First-principles data

1. hafnium zirconium antimonide Hf2ZrSb (Cmcm), without spin polarization: r2SCAN mean atomic volume 22.4 Å^3/atom
2. Y3InN2 (P63/mmc): isotropic Eliashberg theory in r²SCAN superconducting transition temperature from isotropic Eliashberg theory 1.1 K
3. indium sulfide In2S3 (R-3c): HSEsol theoretical band-gap energy 1.55 eV [observed: In2S3 (β, I41/amd): band gap 2.0 eV]
4. AsTeS3 (P21/m): LDA rigidity modulus 18 GPa, modulus of elasticity in tension 47 GPa
5. Hf-Ni compound Hf2Ni (I4/mcm), (312) surface plane, without spin polarization: r2SCAN work function φ 3.92 eV
6. BeGaAlTe4 (I-4): r2SCAN magnetic moment 0.00 μB/atom
7. iridarsenite (IrAs2) (P21/c): r2SCAN rigidity modulus 111 GPa, modulus of elasticity in tension 273 GPa
8. dolomite-type BaTi(BO3)2 (R-3): DD-r²SCANH with spin-orbit coupling theoretical band-gap energy 5.44 eV
9. AgCdInSe3 (I-42d): r²SCAN+rVV10 frequency increase Δω of the highest Raman mode on a linear contraction of 1% 8.65 cm⁻¹
10. calcium copper oxide CaCu2O4 (I41/a): r²SCAN, quasi-harmonic to first order direction-averaged linear expansion coefficient αL(300 K) computed with the r2SCAN functional 8.8 ppm/K, r²SCAN mean coefficient of linear thermal expansion (CLTE) between 300 and 1000 K 10.5 ppm/K, average Grüneisen parameter at 300 K (r2SCAN) 1.13, αV BT (300 K, r²SCAN) 3.21 MPa/K, r2SCAN lattice thermal expansion coefficient (1/a)(da/dT) at 300 K 11.4 ppm/K, αb (300 K, r2SCAN) 11.4 ppm/K
11. La-Mg-Ga compound LaMg3Ga2 (P6/mmm), (11-21) surface plane: r2SCAN surface energy γ 0.80 J/m2
12. La-Ni-Ag compound LaNiAg (Cmcm), gap: HSE06, wavelength: 248, period: 100, width: 30, height: 150: Meep, on PBEsol extinction ratio of the wire grid at 248 nm 21.7 dB, TM transmittance of the wire-grid polarizer at 248 nm 46 %
13. BiSc3(BO3)4 (R32): r2SCAN mean atomic volume 11.0 Å^3/atom
14. epsilon-InSe (P-6m2): r²SCAN+rVV10 rigidity modulus 15 GPa, modulus of elasticity in tension 39 GPa
15. Sr-Sn compound SrSn4 (Cmcm): r2SCAN magnetic moment 0.00 μB/atom
16. YSbO4 (P21/c): a fit to the RPA's screening (on r²SCAN's bands) screening wave vector 1.43 Å⁻¹